DFT results

bare, unpassivated (-111) surface of the monoclinic polymorph of ZrO2, surface Zr atom (bonded to 7 O, and to F of the adsorbate; 1.6 Å below the adsorbate-free surface's top heavy atom) beside reacted SiF4 (split into F3Si (on O and Zr) and F (on Zr)), adsorbed at an areal density of 0.75/nm²
functional: HSE06 ΔSCF on r²SCAN+rVV10 geometries
remark: its lab check passed, but had no case like this; its calibration, in a metal, may not carry over; other products may be lower; less sure for a transition metal in a compound
Zr 3d5/2 binding energy (referenced to the vacuum level of the adsorbate-free surface, calibrated to one measured line): 187.04 eV